## orthorhombic MoNi₃ in Pmmn
GAM results
mean density of states in a window of roughly ±0.2 eV centred on EF: 0.880 states/eV per atom